{"compound": "O_i near the a-Al2O3/a-InGaZn4O7 interface", "system": "host a-Al2O3, depth from interface 1: 0.1 Å, bonded neighbors: 2 O at q = +2, 2 Al and 3 Zn at q = -2", "method": "TASK", "remark": "one site in one model; the glass itself may hold the carrier; not converged with the cell's size; its depth differs with its charge; the same calculation in HSE06 missed its lab check", "(+2/0) charge transition level above the VBM of amorphous InGaZn4O7 [eV]": 0.10}